Computed values

WC predicts that rhombohedral BaTiO3 (remark: doubtful: it includes the strain energy of another functional's geometry) has a relative energy E_rel (reference: Amm2 structure) of -0.24 meV/atom.